Within HSE06+D3(BJ), PoTeSe4 in P2/m, no. 10 (remark: doubtful: it includes the strain energy of another functional's geometry) is found to have an excess enthalpy over a mechanical mixture of R-3m TeSe2 and R-3m PoSe2 of 2.559 meV/atom.
Within PBEsol+D3(BJ)+SOC, Po3TeSe8 in P2/m, no. 10 (remark: doubtful: it includes the strain energy of another functional's geometry) is found to have an excess enthalpy over a mechanical mixture of R-3m TeSe2 and R-3m PoSe2 of 1.610 meV/atom.